DFT results

RPBE gives in-plane diffusion of B in the Σ3 (111)/[11̄0] symmetric tilt GB of BCC Mo (remark: the same calculation in r2SCAN missed its lab check) an energy penalty for substitutional occupancy by B relative to its most stable state there of 0.68 eV and an energy of the B interstitial relative to the lowest-energy B configuration there of 0.00 eV.